gaseous Cu(NH2)2, name: diamidocopper
functional: ωB97M-V//ωB97X-D3(BJ)
ΔE for anion relaxation from the neutral equilibrium structure: -0.27 eV

gaseous Ru(NH2)2, name: diamidoruthenium
functional: ωB97M-V//ωB97X-D3(BJ)
remark: a ground state's spin is unsure; a structure keeps a stray imaginary mode
ΔE for anion relaxation from the neutral equilibrium structure: -0.39 eV

gaseous FeCp(NH2), name: amido(cyclopentadienyl)iron
functional: ωB97M-V//ωB97X-D3(BJ)
ΔE for anion relaxation from the neutral equilibrium structure: -0.07 eV

gaseous Fe(CO)3(NMe3), name: tricarbonyl(trimethylamine)iron
functional: ωB97M-V//ωB97X-D3(BJ)
remark: spin-contaminated
ΔE for anion relaxation from the neutral equilibrium structure: -0.42 eV

gaseous NiCl2(NMe3), name: dichloro(trimethylamine)nickel
functional: ωB97M-V//ωB97X-D3(BJ)
ΔE for anion relaxation from the neutral equilibrium structure: -0.17 eV

gaseous CrBr2, name: chromium dibromide
functional: ωB97M-V//ωB97X-D3(BJ)
ΔE for anion relaxation from the neutral equilibrium structure: -0.34 eV

gaseous Mo(EtCp)(CO)2, name: dicarbonyl(ethylcyclopentadienyl)molybdenum
functional: ωB97M-V//ωB97X-D3(BJ)
ΔE for anion relaxation from the neutral equilibrium structure: -0.21 eV

gaseous BiI, name: bismuth monoiodide
functional: ωB97M-V//ωB97X-D3(BJ)
remark: a ground state's spin is unsure
ΔE for anion relaxation from the neutral equilibrium structure: -0.13 eV

gaseous TiH2, name: titanium dihydride
functional: ωB97M-V//ωB97X-D3(BJ)
remark: a ground state's spin is unsure; spin-contaminated
ΔE for anion relaxation from the neutral equilibrium structure: -0.06 eV

gaseous CuFCl, name: chlorofluorocopper
functional: ωB97M-V//ωB97X-D3(BJ)
ΔE for anion relaxation from the neutral equilibrium structure: -0.05 eV

gaseous WO(OH), name: hydroxooxotungsten
functional: ωB97M-V//ωB97X-D3(BJ)
remark: a ground state's spin is unsure
ΔE for anion relaxation from the neutral equilibrium structure: -0.06 eV

gaseous Sb(SiMe3)2, name: bis(trimethylsilyl)antimony
functional: ωB97M-V//ωB97X-D3(BJ)
ΔE for anion relaxation from the neutral equilibrium structure: -0.16 eV